At the PBE0-D3(BJ)/SMD//B3LYP-D4 level, In–P bond cleavage in In(OH)2(H2O)-PH2 (a cluster model of InP) by OH⁻ in aqueous solution (1 extra explicit H2O, etchant concentration 1 mol/L, hydrolytic mechanism) (remark: this method missed its lab check; the change with temperature is unreliable; the metal has fewer neighbors than in many solids, so may react far more easily than its film; the metal may hold too few waters; with so few waters the barrier may be far off; ωB97M-V's barriers on metals are below measured ones) shows a log10 of the Eyring rate per bond in s⁻¹ (80 °C, 1 mol/L of etchant) of -3.7. According to PBE0-D3(BJ)/SMD//B3LYP-D4, the aqueous cleavage of the Si-N bond of Si(OPO(OH)2)(OH)2-NHSiH3 (a cluster model of nitride in phosphoric acid) by H2PO4⁻ (associative attack at 1 molar etchant, with 3 more water molecules included explicitly) (remark: this method missed its lab check; the change with temperature is unreliable; ωB97M-V's Si-N barriers are far below those from measured etch rates) has a log10 of the Eyring rate per bond in s⁻¹ (80 °C, 1 mol/L of etchant) of 7.0 and a log10 of the Eyring rate per bond in s⁻¹ (160 °C, 1 mol/L of etchant) of 7.9. At the LC-ωPBE-D3(BJ)/SMD//B3LYP-D4 level, the aqueous cleavage of the Si-Si bond of SiH2-SiH2 in the ring SiH2(SiH2)4 (a cluster model of amorphous silicon) by water (3 further explicit waters, in pure water, direct path with no adduct) (remark: this method missed its lab check; the change with temperature is unreliable) shows a log10 of the Eyring rate per bond in s⁻¹ (80 °C, in pure water) of -7.1 and a log10 of the Eyring rate per bond in s⁻¹ (160 °C, in pure water) of -5.0. At the LC-ωPBE-D3(BJ)/SMD//B3LYP-D4 level, the NH3-promoted aqueous-phase hydrolysis of the Si-Ge linkage in the Si(OH)3-GeH3 cluster representing SiGe (associative attack at 1 molar etchant, with 3 more water molecules included explicitly) (remark: this method missed its lab check; the change with temperature is unreliable; ωB97M-V's barriers for Ge and SiGe are far above those from measured etch rates) shows a log10 of the Eyring rate per bond in s⁻¹ (80 °C, 1 mol/L of etchant) of 2.0. According to PBE0-D3(BJ)/SMD//B3LYP-D4, the aqueous reaction SiF3-CH3 + H2O (Si–C cleavage, low-k organosilicate cluster model) (+6 explicit H2O, pure H2O, associative) (remark: this method missed its lab check; the change with temperature is unreliable) has a log10 of the Eyring rate per bond in s⁻¹ (80 °C, in pure water) of -9.1 and a log10 of the Eyring rate per bond in s⁻¹ (160 °C, in pure water) of -6.8. According to DLPNO-CCSD(T)/CBS//B3LYP-D4 plus ωB97M-V/SMD solvation, Si–Si acid hydrolysis of SiH(OH)2-SiH3 (silicon cluster model, aqueous, with H3O⁺) (3 more waters included explicitly, 1 mol dm⁻³ etchant, proceeds directly with no adduct) (remark: this method missed its lab check; the change with temperature is unreliable; probably too high, as the hydronium must stay beside the bond) has a log10 of the Eyring rate per bond in s⁻¹ (80 °C, 1 mol/L of etchant) of -11.5 and a log10 of the Eyring rate per bond in s⁻¹ (160 °C, 1 mol/L of etchant) of -8.9. According to ωB97M-V/C-PCM//B3LYP-D4, the aqueous oxidation of the Si-Si bond of SiH(OH)-SiH2 in the ring SiH(OH)(SiH2)5 (a cluster model of amorphous silicon) by HO2⁻ (with 3 extra water molecules treated explicitly, 1 mol L⁻¹ etchant, oxidation via a multistep mechanism) (remark: this method missed its lab check; the change with temperature is unreliable) has a log10 of the Eyring rate per bond in s⁻¹ (80 °C, 1 mol/L of etchant) of 8.0. At the r2SCAN-D4/SMD//B3LYP-D4 level, Si–O bond cleavage in Si(OH)3-OSi(OSiH3)3 (a cluster model of SiO2) by OH⁻ in aqueous solution (associative attack at 1 molar etchant, with 3 more water molecules included explicitly) (remark: this method missed its lab check; the change with temperature is unreliable) shows a log10 of the Eyring rate per bond in s⁻¹ (80 °C, 1 mol/L of etchant) of 5.0. According to ωB97M-V/C-PCM//B3LYP-D4, the aqueous cleavage of the Si-O bond of Si(OH)3-OGe(OH)3 (a cluster model of SiGe's oxide) by HF with HCl (with 3 extra water molecules treated explicitly, 1 mol L⁻¹ preassembled etchant, via an associative pathway) (remark: this method missed its lab check; the change with temperature is unreliable) has a log10 of the Eyring rate per bond in s⁻¹ (80 °C, 1 mol/L of preassociated etchant) of 2.1. According to LC-ωPBE-D3(BJ)/SMD//B3LYP-D4, the aqueous etch step in which H3PO4 cleaves the Si-O bond of SiF2-O in the ring cluster SiF2O(SiH2O) used to model strained SiO2 (associative attack at 1 molar etchant, with 3 more water molecules included explicitly) (remark: this method missed its lab check; the change with temperature is unreliable) has a log10 of the Eyring rate per bond in s⁻¹ (80 °C, 1 mol/L of etchant) of 6.0 and a log10 of the Eyring rate per bond in s⁻¹ (160 °C, 1 mol/L of etchant) of 5.6. At the LC-ωPBE-D3(BJ)/SMD//B3LYP-D4 level, H3PO4 cleavage of the Hf-N bond in Hf(NH2)3-NHHf(NH2)3, a cluster model of N-rich Hf nitride, in aqueous solution (3 additional explicit H₂O, etchant at 1 mol L⁻¹, path starting with binding of the new group at the metal center) (remark: this method missed its lab check; the change with temperature is unreliable; the metal has fewer neighbors than in many solids, so may react far more easily than its film; the metal may hold too few waters; ωB97M-V's barriers on metals are below measured ones; forms with a further bridge, which can be much lower, were left out) shows a log10 of the Eyring rate per bond in s⁻¹ (80 °C, 1 mol/L of etchant) of 1.2 and a log10 of the Eyring rate per bond in s⁻¹ (160 °C, 1 mol/L of etchant) of 3.5. According to r2SCAN-D4/SMD//B3LYP-D4, Ga–N bond cleavage in GaF2(H2O)-NHGa(OH)2(H2O) (a cluster model of GaN) by HF2⁻ in aqueous solution (3 additional explicit H₂O, etchant at 1 mol L⁻¹, path starting with binding of the new group at the metal center) (remark: this method missed its lab check; the change with temperature is unreliable; rough, as its top isn't a saddle; the metal has fewer neighbors than in many solids, so may react far more easily than its film; the metal may hold too few waters; ωB97M-V's barriers on metals are below measured ones; forms with a further bridge, which can be much lower, were left out) has a log10 of the Eyring rate per bond in s⁻¹ (80 °C, 1 mol/L of etchant) of 4.1. At the ωB97M-V/C-PCM//B3LYP-D4 level, the NH3-promoted aqueous-phase hydrolysis of the Si-N linkage in the Si(CH3)(OH)2-NHSiH3 cluster representing SiCN (associative attack at 1 molar etchant, with 3 more water molecules included explicitly) (remark: this method missed its lab check; the change with temperature is unreliable; ωB97M-V's Si-N barriers are far below those from measured etch rates) shows a log10 of the Eyring rate per bond in s⁻¹ (80 °C, 1 mol/L of etchant) of -1.6. At the PBE0-D3(BJ)/SMD//B3LYP-D4 level, Si–O bond cleavage in Si(OH)2F-OSi(OH)3 (a cluster model of SiO2) by F⁻ in aqueous solution (1 additional explicit water molecule(s), etchant 1 mol/L, associative pathway) (remark: this method missed its lab check; the change with temperature is unreliable; with so few waters the barrier may be far off) shows a log10 of the Eyring rate per bond in s⁻¹ (80 °C, 1 mol/L of etchant) of 3.1. According to r2SCAN-D4/SMD//B3LYP-D4, HF/H3O⁺ cleavage of the Si-O bond in Si(CH2OH)(OH)2-OSiH3, a cluster model of a low-k film or silane monolayer, in aqueous solution (with 3 extra water molecules treated explicitly, 1 mol L⁻¹ preassembled etchant, via an associative pathway) (remark: this method missed its lab check; the change with temperature is unreliable) has a log10 of the Eyring rate per bond in s⁻¹ (80 °C, 1 mol/L of preassociated etchant) of 5.2. At the ωB97M-V/C-PCM//B3LYP-D4 level, the aqueous cleavage of the Si-N bond of Si(OSi(OH)3)(OH)2-NHSiH3 (a cluster model of nitride with silica on it) by H2PO4⁻ (associative attack at 1 molar etchant, with 3 more water molecules included explicitly) (remark: this method missed its lab check; the change with temperature is unreliable; ωB97M-V's Si-N barriers are far below those from measured etch rates) shows a log10 of the Eyring rate per bond in s⁻¹ (80 °C, 1 mol/L of etchant) of 4.3 and a log10 of the Eyring rate per bond in s⁻¹ (160 °C, 1 mol/L of etchant) of 4.5. At the PBE0-D3(BJ)/SMD//B3LYP-D4 level, Si–Si bond breaking in SiH3–SiH3 by the F⁻ ion in aqueous medium, a molecular cluster model of silicon (associative attack at 1 molar etchant, with 6 more water molecules included explicitly) (remark: this method missed its lab check; the change with temperature is unreliable; rough, as its top isn't a saddle) shows a log10 of the Eyring rate per bond in s⁻¹ (80 °C, 1 mol/L of etchant) of -2.0. At the r2SCAN-D4/SMD//B3LYP-D4 level, Sc–O bond cleavage in ScF2(H2O)-OSc(OH)2(H2O) (a cluster model of Sc2O3) by F⁻ in aqueous solution (3 additional explicit H₂O, etchant at 1 mol L⁻¹, path starting with binding of the new group at the metal center) (remark: this method missed its lab check; the metal has fewer neighbors than in many solids, so may react far more easily than its film; the metal may hold too few waters; ωB97M-V's barriers on metals are below measured ones; forms with a further bridge, which can be much lower, were left out) shows a log10 of the Eyring rate per bond in s⁻¹ (25 °C, 1 mol/L of etchant) of 5.0. According to r2SCAN-D4/SMD//B3LYP-D4, the aqueous cleavage of the Sn-O bond of Sn(OH)3-OIn(OH)2(H2O) (a cluster model of an oxide of In, Ga, Zn or Sn, such as IGZO or ITO) by water (3 extra explicit H2O, pure water, hydrolysis reaction) (remark: this method missed its lab check; the change with temperature is unreliable; the metal has fewer neighbors than in many solids, so may react far more easily than its film; the metal may hold too few waters; ωB97M-V's barriers on metals are below measured ones; forms with a further bridge, which can be much lower, were left out) has a log10 of the Eyring rate per bond in s⁻¹ (80 °C, in pure water) of 6.3 and a log10 of the Eyring rate per bond in s⁻¹ (160 °C, in pure water) of 7.8. According to ωB97M-V/C-PCM//B3LYP-D4, Ge–O bond cleavage in Ge(OH)3-OGe(OH)3 (a cluster model of GeO2) by F⁻ in aqueous solution (associative attack at 1 molar etchant, with 2 more water molecules included explicitly) (remark: this method missed its lab check; the change with temperature is unreliable) has a log10 of the Eyring rate per bond in s⁻¹ (80 °C, 1 mol/L of etchant) of 4.2. According to r2SCAN-D4/SMD//B3LYP-D4, solution-phase (water) cleavage of Si-H in cluster SiH(CH3)2-H representing H-rich SiC or SiCO, by OH⁻ (associative attack at 1 molar etchant, with 3 more water molecules included explicitly) (remark: this method missed its lab check; the change with temperature is unreliable) has a log10 of the Eyring rate per bond in s⁻¹ (80 °C, 1 mol/L of etchant) of 0.7. According to ωB97M-V/C-PCM//B3LYP-D4, the Si–N bond-breaking reaction between HF and Si(OH)3-NH2 (silicon nitride in the cluster approximation) under aqueous conditions (associative attack at 1 molar etchant, with 2 more water molecules included explicitly) (remark: this method missed its lab check; the change with temperature is unreliable; ωB97M-V's Si-N barriers are far below those from measured etch rates) has a log10 of the Eyring rate per bond in s⁻¹ (80 °C, 1 mol/L of etchant) of 8.1. According to ωB97M-V/C-PCM//B3LYP-D4, HF attack on a SiF3-Ge(SiH3)3 cluster representing SiGe with Si–Ge bond rupture in aqueous medium (associative attack at 1 molar etchant, with 3 more water molecules included explicitly) (remark: this method missed its lab check; the change with temperature is unreliable; B3LYP-D4 and ωB97M-V disagree, so the saddle may be misplaced; ωB97M-V's barriers for Ge and SiGe are far above those from measured etch rates) has a log10 of the Eyring rate per bond in s⁻¹ (80 °C, 1 mol/L of etchant) of -0.4. According to ωB97M-V/C-PCM//B3LYP-D4, the aqueous cleavage of the Si-C bond of SiF3-CH=CH2 (a cluster model of a low-k film, as made or after a plasma) by F⁻ (associative attack at 1 molar etchant, with 3 more water molecules included explicitly) (remark: this method missed its lab check; the change with temperature is unreliable) has a log10 of the Eyring rate per bond in s⁻¹ (80 °C, 1 mol/L of etchant) of -3.8. At the r2SCAN-D4/SMD//B3LYP-D4 level, the oxidation by aqueous ClO⁻ of the Si-Si bond at a (100)-like SiHF-Si edge site of the H-terminated Si10 cage model of silicon (with 3 extra water molecules treated explicitly, 1 mol L⁻¹ etchant, oxidation via a multistep mechanism) (remark: this method missed its lab check; the change with temperature is unreliable; only the oxidant's O transfer was searched, and its Cl transfer may be much faster) shows a log10 of the Eyring rate per bond in s⁻¹ (80 °C, 1 mol/L of etchant) of 5.2. At the LC-ωPBE-D3(BJ)/SMD//B3LYP-D4 level, the aqueous cleavage of the Si-C bond of Si(OH)2-CH2 in the ring Si(OH)2CH2(SiH2CH2) (a cluster model of SiC or SiCO) by HF2⁻ (associative attack at 1 molar etchant, with 3 more water molecules included explicitly) (remark: this method missed its lab check; the change with temperature is unreliable) shows a log10 of the Eyring rate per bond in s⁻¹ (80 °C, 1 mol/L of etchant) of -2.1. According to ωB97M-V/C-PCM//B3LYP-D4, the H3O⁺-mediated oxidation of the Si-Si linkage of cluster SiH(SiH3)2-SiH3 (silicon model) by H2O2 in H2O (3 additional explicit water molecules, 1 M preassociated etchant, single-step oxidation) (remark: this method missed its lab check; the change with temperature is unreliable; another saddle is lower in this method) has a log10 of the Eyring rate per bond in s⁻¹ (80 °C, 1 mol/L of preassociated etchant) of -10.5. According to ωB97M-V/C-PCM//B3LYP-D4, Y-O bond scission in Y(OH)2(H2O)-OSi(OH)3 (Y silicate cluster model) by H2O2 in water without O-O bond cleavage (3 additional explicit H₂O, etchant at 1 mol L⁻¹, path starting with binding of the new group at the metal center) (remark: this method missed its lab check; the change with temperature is unreliable; the metal has fewer neighbors than in many solids, so may react far more easily than its film; the metal may hold too few waters; ωB97M-V's barriers on metals are below measured ones; forms with a further bridge, which can be much lower, were left out) has a log10 of the Eyring rate per bond in s⁻¹ (80 °C, 1 mol/L of etchant) of 7.0. According to PBE0-D3(BJ)/SMD//B3LYP-D4, Si-Br bond cleavage in Si(SiH3)3-Br (cluster model of halogen-etched Si) by aqueous OH⁻ (+1 explicit H2O, [etchant] = 1 M, direct attack, no adduct formed) (remark: this method missed its lab check; the change with temperature is unreliable; rough, as its top isn't a saddle; with so few waters the barrier may be far off) has a log10 of the Eyring rate per bond in s⁻¹ (80 °C, 1 mol/L of etchant) of 6.7. According to PBE0-D3(BJ)/SMD//B3LYP-D4, Ge–Si bond cleavage in Ge(SiH3)(OH)2-SiH3 (a cluster model of SiGe) by HF2⁻ in aqueous solution (associative attack at 1 molar etchant, with 6 more water molecules included explicitly) (remark: this method missed its lab check; the change with temperature is unreliable; ωB97M-V's barriers for Ge and SiGe are far above those from measured etch rates) has a log10 of the Eyring rate per bond in s⁻¹ (80 °C, 1 mol/L of etchant) of -8.2. According to r2SCAN-D4/SMD//B3LYP-D4, the aqueous cleavage of the Si-Si bond of SiH2-Si on an edge of a ten-atom silicon cage capped with H, as on a (100) face (a cluster model of silicon), by water (helped by H3PO4) (3 more waters included explicitly, 1 mol dm⁻³ etchant, proceeds directly with no adduct) (remark: this method missed its lab check; the change with temperature is unreliable) has a log10 of the Eyring rate per bond in s⁻¹ (80 °C, 1 mol/L of etchant) of -7.4 and a log10 of the Eyring rate per bond in s⁻¹ (160 °C, 1 mol/L of etchant) of -5.5. At the r2SCAN-D4/SMD//B3LYP-D4 level, Si-N cleavage by aqueous HF/HCl in a Si(CH3)(NH2)2-NHSiH3 cluster representing SiCN (with 3 extra water molecules treated explicitly, 1 mol L⁻¹ preassembled etchant, via an associative pathway) (remark: this method missed its lab check; the change with temperature is unreliable; probably overstates the barrier, as another protonated group would leave first; ωB97M-V's Si-N barriers are far below those from measured etch rates) shows a log10 of the Eyring rate per bond in s⁻¹ (80 °C, 1 mol/L of preassociated etchant) of 5.7.